Computed values

Within r2SCANh, Pb3W2O9 (R-3m) is found to have an electronic permittivity of 6.19, a lowest optical vibration at Γ of -125 cm⁻¹ and a highest vibration at Γ, with the longitudinal shift of 906 cm⁻¹.